Q: What does PET-OMAD-S (machine-learned potential) give for Ca2Rh2Ag (Immm)?
A: The formation enthalpy is -0.25 eV/atom.